DFT results

compound; case; theory; remark; result
amorphous InGaZnO4 (cooled at 3 K/ps); "O atom (bonded to 3 In and 1 Zn; 3.18 Å from the defect) at an O vacancy holding one H (charge +1; as H on metal; the missing O was bonded to 1 In, 1 Ga and 1 Zn; nearest metals In at 1.7 Å, Ga at 2.1 Å, Zn at 2.2 Å, Zn at 2.8 Å and Ga at 3.0 Å)"; HSE06 on r²SCAN geometries; "such values missed their lab check; a learned potential made the glass"; quadrupole coupling C_Q of ¹⁷O -1.68 MHz
the gas-phase dissociative ionization e⁻ + RuCl2(NH2) → RuCl(NH2) + Cl⁺ + 2 e⁻; -; PBE0-D3(BJ)//ωB97X-D3(BJ); not checked against measurements; thermochemical threshold energy at 0 K 16.09 eV